Simulation summary

Q: What does RPBE on r2SCAN geometries give for vacancy-mediated La diffusion in Mo3Si (trimolybdenum silicide) (space group Pm-3n, cubic) (substitutional on the Mo site, paired with a Mo vacancy, chemical potentials limited by the elemental phases or spontaneous vacancy formation, competing compounds neglected) (remark: the same calculation in r2SCAN missed its lab check; diffusion in real samples may be far faster)?
A: The Ea for diffusion, equilibrium cv, Mo-rich is 3.70 eV and the Ea for diffusion, equilibrium cv, Si-rich is 3.29 eV.

Q: What does RPBE on r2SCAN geometries give for vacancy-mediated Mn diffusion in VN (vanadium mononitride) (space group P-6m2, hexagonal) (substitutional on the N site, paired with a N vacancy, chemical potentials limited by the elemental phases or spontaneous vacancy formation, competing compounds neglected) (remark: the same calculation in r2SCAN missed its lab check; a lower path may be missing; diffusion in real samples may be far faster)?
A: The Ea for diffusion, equilibrium cv, V-rich is 3.63 eV and the Ea for diffusion, equilibrium cv, N-rich is 5.58 eV.